Calculated properties

| Compound | Symmetry | Functional | Permittivity at 633 nm (ε1) | Permittivity at 633 nm (ε2) |
|---|---|---|---|---|
| W3MnB4 | Pmm2 | r²SCAN | -0.63 | 23 |
| PdPtCuSb | F-43m | r²SCAN | 3.7 | 12 |
| La4CuGe8 | Pmm2 | r²SCAN | 0.35 | 16 |
| Zr2PtCu | P21/m | r²SCAN | -4.9 | 19 |
| Mn3GaC | Pm-3m | r²SCAN | 1.3 | 20 |
| Rh2PdSn4 | C2/m | r²SCAN | -3.0 | 20 |
| TiNbCu | P4/nmm | r²SCAN | -5.6 | 27 |
| Hf2RhGa2 | C2/m | r²SCAN | -3.8 | 18 |